Within rVV10, Zr3TiP2S4 in Pm is found to have a calculated E_gap of 0.00 eV. Within DFT (r2SCAN), Ge₂SiC in P-4m2 (at 3 GPa) is found to have a lattice parameter a of 3.539 Å, a c-axis length of 5.110 Å, a crystal density of 4.810 g cm⁻³, a mean distance to the closest neighbouring atom of 2.131 Å, a shortest bond length from Si to its first coordination sphere of 2.304 Å and a maximum distance from Si to its first-shell neighbors of 2.304 Å. Within SevenNet-l3i5+D3(BJ) (machine-learned potential), ordered InP₀.₇₅As₀.₂₅ in P3m1 is found to have an enthalpy of formation of -0.17 eV atom⁻¹. Within PET-MAD-S 1.6 (machine-learned potential), SrHfP2 in R-3m is found to have a frequency of the lowest Γ-point optical mode (negative values denote imaginary frequencies) of 104.1 cm⁻¹. In the lab, V3Ge (Pm-3n) shows a resistivity of 113.1 μΩ cm and an electron–phonon coupling constant of 0.7. In the lab, V3Ge (β-W type, Pm-3n) shows a resistivity of 89 μΩ cm (298 K). Within DFT (PBEsol), V₃Ge in P4/mmm is found to have a phonon-induced electrical resistivity parallel to the basal plane at room temperature of 68.49 μΩ cm, a phonon resistivity ρph parallel to c at room temperature of 43.79 μΩ cm, an electron-phonon coupling strength λ of 0.733 and an electron mean free path (EMFP) at room temperature of 1.962 nm. GaAl2P2Sb in I-4m2 (at 1 GPa) was studied in PBEsol+D3, where its average volume per atom equals 22.5 Å³ per atom. GaAlN2 in P4/nmm (at 2 GPa) was studied in DFT (r2SCAN), where its calculated smallest direct gap equals 2.973 eV. Within hybrid DFT (HSE06), GaSn₃C₃N in Pm is found to have a calculated E_gap of 1.42 eV.